amorphous Ga-Zn oxide (Ga:Zn = 1:1), H atom (neighbours Zn at 1.58 Å (which has 3 O), Ga at 1.79 Å (4 O); nearest O at 2.34 and 2.59 Å) at an O vacancy holding one H (charge 0; as H on metal; the missing O was bonded to 1 Ga and 3 Zn; nearest metals Zn at 1.8 Å, Ga at 1.9 Å, Zn at 1.9 Å, Zn at 2.0 Å and Zn at 3.7 Å); LAK on r²SCAN geometries (remark: a learned potential made the glass; it may ionize in a larger cell; this form is never the stable one in HSE06); spin-up minus spin-down s-electron count in the atomic PAW sphere: 0.023 electrons
amorphous Ga2O3, Ga atom (neighbours O at 1.79, 1.86, 1.90 and 1.91 Å; nearest metal Ga at 3.10 Å; 6.5 Å from the defect) at an O vacancy holding one H (charge 0; as H on metal; the missing O was bonded to 3 Ga; nearest metals Ga at 1.5 Å, Ga at 2.0 Å, Ga at 3.0 Å, Ga at 3.2 Å and Ga at 3.3 Å); HSE06 on r²SCAN geometries (remark: a learned potential made the glass; this form is never the stable one in HSE06); spin-up minus spin-down s-electron count in the atomic PAW sphere: 0.009 electrons; p-orbital spin population in the atom's PAW sphere: 0.010 electrons; d contribution to the atomic spin moment inside the PAW sphere: 0.001 electrons
amorphous Ga-Zn mixed oxide with a molar Ga-to-Zn ratio of 5:1, Ga atom (neighbours O at 1.85, 1.89, 1.92, 1.93 and 2.14 Å; nearest metal Ga at 2.90 Å; 6.91 Å from the defect) at an O vacancy holding one H (charge 0; as H on metal; the missing O was bonded to 2 Ga and 1 Zn; nearest metals Ga at 1.6 Å, Zn at 2.1 Å, Ga at 2.8 Å, Ga at 3.1 Å and Ga at 3.2 Å); HSE06 on r²SCAN geometries (remark: a learned potential made the glass; this form is never the stable one in HSE06); spin-up minus spin-down s-electron count in the atomic PAW sphere: 0.005 electrons; p-orbital spin population in the atom's PAW sphere: 0.004 electrons; d contribution to the atomic spin moment inside the PAW sphere: 0.001 electrons
non-crystalline In–Ga–Zn oxide with [In]:[Ga]:[Zn] = 1:1:2, In atom (neighbours O at 2.07, 2.15, 2.18, 2.22, 2.23 and 2.33 Å; nearest metal Zn at 2.99 Å; 4.77 Å from the defect) at an O vacancy holding one H (charge 0; as H on metal; the missing O was bonded to 2 In and 2 Zn; nearest metals In at 2.0 Å, Zn at 2.1 Å, In at 2.2 Å, Zn at 2.2 Å and Zn at 3.5 Å); LAK on r²SCAN geometries (remark: a learned potential made the glass; this form is never the stable one in HSE06); spin-up minus spin-down s-electron count in the atomic PAW sphere: 0.002 electrons; p-orbital spin population in the atom's PAW sphere: 0.000 electrons; d contribution to the atomic spin moment inside the PAW sphere: 0.000 electrons
low-density amorphous InGaZnO4 (5.24 g/cm³), Zn atom (neighbours O at 1.94, 1.95, 1.96 and 2.07 Å; nearest metal Ga at 2.63 Å; 4.95 Å from the defect) at an O vacancy holding one H (charge 0; as H on metal; the missing O was bonded to 2 In and 1 Ga; nearest metals Ga at 2.0 Å, In at 2.3 Å, In at 2.9 Å, Ga at 3.0 Å and In at 3.5 Å); HSE06 on r²SCAN geometries (remark: a learned potential made the glass; it may ionize in a larger cell; this form is never the stable one in HSE06); spin-up minus spin-down s-electron count in the atomic PAW sphere: 0.007 electrons; p-orbital spin population in the atom's PAW sphere: 0.005 electrons; d contribution to the atomic spin moment inside the PAW sphere: 0.009 electrons
non-crystalline In–Ga–Zn oxide with [In]:[Ga]:[Zn] = 1:3:6, Zn atom (neighbours O at 1.88, 1.88 and 1.90 Å; nearest metal Zn at 2.80 Å; 1.69 Å from the defect) at an O vacancy with one H 4.0 Å away (charge 0; as H on metal; the missing O was bonded to 1 Ga and 3 Zn; the metals nearest to the vacant site are Zn at 1.6 Å, Zn at 1.7 Å, Zn at 1.8 Å, Zn at 3.5 Å and Zn at 3.5 Å); LAK on r²SCAN geometries (remark: a learned potential made the glass; this form is never the stable one in HSE06); spin-up minus spin-down s-electron count in the atomic PAW sphere: -0.005 electrons; p-orbital spin population in the atom's PAW sphere: 0.005 electrons; d contribution to the atomic spin moment inside the PAW sphere: 0.016 electrons
non-crystalline In–Ga–Zn oxide with [In]:[Ga]:[Zn] = 3:2:1, In atom (neighbours O at 2.05, 2.10, 2.12, 2.14 and 2.19 Å; nearest metal Ga at 3.09 Å; 3.77 Å from the defect) at an O vacancy holding one H (charge 0; as H on metal; the missing O was bonded to 1 In, 1 Ga and 2 Zn; nearest metals Zn at 1.9 Å, Ga at 1.9 Å, Zn at 2.4 Å, In at 2.4 Å and Ga at 2.6 Å); HSE06 on r²SCAN geometries (remark: a learned potential made the glass; this form is never the stable one in HSE06); spin-up minus spin-down s-electron count in the atomic PAW sphere: 0.001 electrons; p-orbital spin population in the atom's PAW sphere: 0.001 electrons; d contribution to the atomic spin moment inside the PAW sphere: 0.001 electrons
amorphous In-Ga oxide (In:Ga = 1:2), O atom (neighbours Ga at 1.87 Å (which has 5 O), Ga at 1.87 Å (3 O), Ga at 1.88 Å (4 O); 2.77 Å from the defect) at an O vacancy holding one H (charge 0; as H on metal; the missing O was bonded to 2 In and 2 Ga; nearest metals Ga at 1.8 Å, In at 2.0 Å, In at 2.3 Å, Ga at 2.5 Å and Ga at 3.7 Å); LAK on r²SCAN geometries (remark: a learned potential made the glass; it may ionize in a larger cell; this form is never the stable one in HSE06); spin-up minus spin-down s-electron count in the atomic PAW sphere: 0.009 electrons; p-orbital spin population in the atom's PAW sphere: 0.048 electrons